DFT results

We ran r²SCAN on Cd3ZnTe2S2 [Pmm2] and found that its ΔHf is -0.67 eV atom⁻¹.